{"compound": "reaction Ti(CH3CH(CH3)O)4* → Ti(CH3CH(CH3)O)3* + CH3CH(CH3)O* on Si-terminated C54-TiSi2(111) precovered with 17.6 Ti per nm²", "system": "surface cell area 1.82 nm²", "method": "harmonic transition-state theory on RPBE//rev-vdW-DF2", "remark": "only an estimate, as no saddle converged; may be too fast, as any rise to the separated fragments isn't counted", "base-10 logarithm of the reactive sticking coefficient at 300 °C": 0.0}
{"compound": "gas-phase reaction CH3F → CH3 + F", "method": "optB88-vdW//PBE0-D3(BJ)", "remark": "not checked against measurements", "reaction enthalpy at 298 K [kJ/mol]": 474.7}
{"compound": "amorphous In-Ga-Zn-O (In:Ga:Zn = 1:1:2)", "system": "In atom (neighbours O at 2.05, 2.19, 2.23, 2.24 and 2.37 Å; H at 1.78 Å; nearest metal Zn at 3.14 Å; 1.78 Å from the defect) at interstitial H (charge -1; as H on metal; nearest metals In at 1.8 Å, In at 2.0 Å, In at 2.9 Å, Zn at 3.0 Å and Zn at 3.0 Å)", "method": "r²SCAN ΔSCF", "remark": "not checked against measurements; a learned potential made the glass; usually not the lowest form at this charge; includes a lasting rearrangement of the glass; without the cell's charged background, about 0.2 eV higher per unit of positive charge", "EB(In 3d) − ⟨EB(In 3d, defect-free film)⟩ [eV]": -0.79}
{"compound": "B1 magnesia", "system": "P_{O}, charge-neutral, 1 unpaired spin", "method": "r²SCAN + T-matrix and Boltzmann transport", "remark": "this method missed its lab check; leaves out scattering by the defect's spin or reorientation; the change in the bonds probably reaches beyond the atoms calculated", "300 K lattice thermal conductivity at a defect density of 1E17 cm-3 [W m⁻¹ K⁻¹]": 53.7, "lattice thermal conductivity at room temperature for a defect concentration of 1 × 10¹⁸ cm⁻³ [W m⁻¹ K⁻¹]": 53.3, "lattice thermal conductivity at room temperature for a defect concentration of 1 × 10¹⁹ cm⁻³ [W m⁻¹ K⁻¹]": 49.4, "lattice thermal conductivity at room temperature for a defect concentration of 1 × 10²⁰ cm⁻³ [W m⁻¹ K⁻¹]": 33.5, "phononic thermal conductivity at room temperature with 1 × 10²¹ defects per cubic centimetre [W m⁻¹ K⁻¹]": 13.2}
{"compound": "a-InGaZnO₄ (cooling rate 270 K/ps)", "system": "Zn atom (bonded to 4 O; 3.91 Å from the defect) at an O vacancy holding two H (charge 0; as two H on metals; the missing O was bonded to 2 In, 1 Ga and 1 Zn; nearest metals Ga at 1.8 Å, In at 2.2 Å, In at 2.3 Å, Zn at 2.3 Å and In at 3.6 Å)", "method": "HSE06 on r²SCAN geometries", "remark": "such values missed their lab check; a learned potential made the glass", "C_Q(⁶⁷Zn) [MHz]": 27.9}
{"compound": "post-reaction complex of the ligand exchange RhCl(PF₃)₂ + AlH₃ → RhH(PF₃)₂ + AlH₂Cl in the gas phase", "system": "multiplicity = 1", "method": "ωB97X-D3(BJ)", "Al-Cl internuclear distance for the bond formed in going from reactants to products [angstrom]": 2.10, "Al-Cl Mayer bond order (bond formed by the reaction)": 1.16}
{"compound": "non-crystalline In₂O₃", "system": "In atom (bonded to 6 O; 3.99 Å from the defect) at an O vacancy holding one H (charge +1; as H on metal; the missing O was bonded to 4 In; nearest metals In at 2.0 Å, In at 2.5 Å, In at 2.6 Å, In at 3.0 Å and In at 3.7 Å)", "method": "r2SCAN", "remark": "not checked against measurements; a learned potential made the glass; without the cell's charged background, about 0.2 eV higher per unit of positive charge; with the core hole its sign may differ", "initial-state In 1s core-level binding energy shift relative to the In average in the defect-free film [eV]": 0.05, "change in the atom's initial-state In 1s binding energy on introducing the defect [eV]": 0.03}
{"compound": "wurtzite gallium(III) nitride", "space_group": "P6₃mc, no. 186", "system": "Nᵢ–Nᵢ complex, charge state 0", "method": "r2SCAN", "net Bader charge of one gallium atom located 2.5 Å from the center of the defect, for the higher-valued of 2 kinds of site there [e]": 1.68, "Bader charge of one N atom 2.5 Å from the defect center [e]": -1.59, "mean QTAIM charge q(N) of 2 atoms 2.6 Å from the centre of the defect [e]": -1.56, "mean QTAIM charge q(Ga) of 2 atoms 2.9 Å from the centre of the defect [e]": 1.64, "mean QTAIM charge q(N) of 2 atoms 3.1 Å from the centre of the defect [e]": -1.60, "Bader charge of one Ga atom 3.3 Å from the defect center [e]": 1.62}